DFT results

Compound & Symmetry & Theory & Lowest zone-center optical phonon frequency (negative if imaginary) [1/cm] \\
\hline
trigonal NbWS$_2$Se$_2$ & P3m1, No. 156 & GFN1-xTB (tight binding) & 12.07 \\